Computed values

Within LAK on r2SCAN geometries, a Ga atom (neighbours O at 1.84, 1.87 and 1.87 Å; H at 1.56 Å; nearest metal Zn at 3.14 Å; 1.56 Å from the defect) at an O vacancy holding one H (charge -1; as H on metal; the missing O was bonded to 1 In and 2 Ga; nearest metals Ga at 1.6 Å, In at 2.3 Å, Ga at 2.6 Å, Zn at 3.5 Å and Ga at 3.5 Å) in low-density a-InGaZnO4 model with ρ = 5.53 g·cm⁻³ (remark: such values missed their lab check; a learned potential made the glass; metals trap two of the electrons, and in HSE06 such forms are almost never as stable as charge +1; includes a lasting rearrangement of the glass) is found to have a NQCC C_Q for Ga-71 of -20.2 MHz and a η (EFG) of 0.65.